Calculated properties

r2SCAN shifted to the HSE06 gap predicts that Ac2IF5 in Immm has a refractive index at 589 nm (along a) of 1.77, a refractive index at 589 nm (along b) of 1.71 and a refractive index at 589 nm (along c) of 1.81.

r2SCAN gives BaAgAu2Ga2 in P-3m1 an interband ε2 (3 eV) of 13 and an interband ε2 (5 eV) of 4.9.

r2SCAN gives Ca3Rh2Ga9 in Immm an interband ε2 (0.5 eV) of 50, an interband ε2 (0.75 eV) of 35, an interband ε2 (1 eV) of 33, an interband ε2 (1.25 eV) of 31, an interband ε2 (1.5 eV) of 25 and an interband ε2 (2 eV) of 22.

r2SCAN+U gives CaMn2F6 in P42/mnm an elastic constant (C11) of 97.2 GPa, an elastic constant (C12) of 79.8 GPa, an elastic constant (C13) of 68.7 GPa, an elastic constant (C33) of 157 GPa, an elastic constant (C44) of 26.2 GPa and an elastic constant (C66) of 70.7 GPa.

r2SCAN+rVV10 gives Sr2Pd3Bi2 in C2/m a nearest neighbours (Pd–Bi) of 2.78 Å, a nearest neighbours (Pd–Pd) of 2.80 Å and a nearest neighbours (Sr–Pd) of 3.18 Å.

r2SCAN predicts that Y8C3NS4 in R-3m has a unscreened plasma energy of free electrons of 3.12 eV, a least unscreened plasma energy over polarisations of 2.96 eV, a lowest plasmon of 1.02 eV, a width of clear window above plasmon of 0.36 eV, a sunlight absorbed by an opaque piece of 69 % and a daylight through a 10 nm film of 54 %.

r2SCAN gives BaSr6Mg2 in C2/m an elastic constant (C11) of 20.4 GPa, an elastic constant (C12) of 8.0 GPa, an elastic constant (C13) of 8.2 GPa, an elastic constant (C22) of 24.5 GPa, an elastic constant (C23) of 9.4 GPa and an elastic constant (C33) of 24.1 GPa.

r2SCAN gives YIn2 in P6/mmm an interband ε2 (0.5 eV) of 25, an interband ε2 (0.75 eV) of 39, an interband ε2 (1 eV) of 35, an interband ε2 (1.25 eV) of 33, an interband ε2 (1.5 eV) of 29 and an interband ε2 (2 eV) of 26.